Task: estimate the r2SCAN+rVV10 with HSE06 band edges result for R-3m NiBr2 (0001) on a Cmcm BaPdS2 (110) substrate.
Answer: valence band step from the substrate to the film -1.64 eV and conduction band step from the substrate to the film 0.444 eV

Task: estimate the r2SCAN+rVV10 result for Fm-3m CaF2 (110) covered by Fd-3m Ca2Nb2O7 (110).
Answer: work per unit area to separate the interface into two free surfaces 0.972 J m-2 and shortest interatomic distance across the interface 2.07 angstrom

Task: estimate the r²SCAN result for cubic La2O (space group #227) (remark: the crystal is unstable).
Answer: reaction exothermicity with solid nickel 1.64 eV per Ni atom

Q: What does r2SCAN+rVV10 give for P4/mmm MnPt (110) covered by Fm-3m Pt (110), lattice match 3?
A: The work per unit area to separate the interface into two free surfaces is 3.89 J m-2, the shortest interatomic distance across the interface is 2.36 angstrom and the work function of the film minus that of the substrate is 0.870 eV.

Task: estimate the r2SCAN+rVV10 with HSE06 band edges result for an Im-3m Cs (110) contact on Pnma Ca2Ge (100) (remark: this method failed a lab check: a barrier's change between two metals on one substrate).
Answer: φBn 0.182 eV and φBp 0.513 eV

Task: estimate the r²SCAN result for the (061) face of orthorhombic MnTbSi2 (space group #63).
Answer: surface energy per unit area 1.3 J m-2

Task: estimate the r2SCAN+rVV10 result for Cmcm InI (010) covered by R-3 Mo3Te4 (11-20).
Answer: shortest interatomic distance across the interface 2.89 angstrom and interfacial dipole energy 0.514 eV

Q: What does r2SCAN with HSE06 band edges give for a Pt contact on GaSb (100) (remark: this method failed a lab check: a barrier's change between two contacts on one III–V crystal; this method failed a lab check: a barrier's change between two nitrides or other such compounds on Si or Ge)?
A: The φBn is 0.447 eV and the φBp is 0.0903 eV.

Task: estimate the r2SCAN+rVV10 result for C2/m HgCdO2(100) on P42/mnm SnO2(110).
Answer: work per unit area to separate the interface into two free surfaces 0.958 J m-2, shortest interatomic distance across the interface 2.10 angstrom and interfacial dipole energy -0.551 eV

Task: estimate the r2SCAN+rVV10 result for Cmcm CaPtO3 (011) covered by P-1 In4Sn3O12 (01-1).
Answer: work per unit area to separate the interface into two free surfaces 2.11 J m-2, shortest interatomic distance across the interface 1.96 angstrom and interfacial dipole energy -0.557 eV

Task: estimate the r2SCAN+rVV10 result for F-43m AlP (100) covered by I4/mmm Sr2TiO4 (001).
Answer: work per unit area to separate the interface into two free surfaces 1.70 J m-2, shortest interatomic distance across the interface 1.77 angstrom and interfacial dipole energy -3.62 eV

Task: estimate the r2SCAN+rVV10 result for I-42d CuInS2 (110) covered by Fm-3m BaSe (100).
Answer: work per unit area to separate the interface into two free surfaces 0.524 J m-2, shortest interatomic distance across the interface 2.48 angstrom and interfacial dipole energy -1.54 eV

Task: estimate the r2SCAN+rVV10 result for Fd-3m Si (111) covered by Fddd BaAu2P4 (001), lattice match 2.
Answer: shortest interatomic distance across the interface 2.27 angstrom

Task: estimate the r2SCAN+rVV10 result for Fm-3m NiO (100) covered by F-43m ZnSe (100).
Answer: work per unit area to separate the interface into two free surfaces 0.954 J m-2, shortest interatomic distance across the interface 2.01 angstrom and interfacial dipole energy 0.708 eV

Q: What does r2SCAN+rVV10 with HSE06 band edges give for P-4m2 Ga2AsP (112) [zincblende (110)] on a Pca21 Bi2MoO6 (100) substrate?
A: The valence band step from the substrate to the film is 2.59 eV and the conduction band step from the substrate to the film is 1.31 eV.

Q: What does r2SCAN+rVV10 give for Pnma Ni3B(010) on I4/mmm Sr2ZnN2(001)?
A: The shortest interatomic distance across the interface is 1.76 angstrom and the interfacial dipole energy is 3.18 eV.